We ran rev-vdW-DF2 on CHC on Rh(111) with 4.0 preadsorbed N atoms per nm² (supercell area of 1.01 nm²) and found that its shortest C-Rh distance (adsorbate C, surface Rh) is 1.90 Å, its internal C-C bond length of the adsorbate is 1.34 Å and its r(C–H) within the adsorbate is 1.09 Å.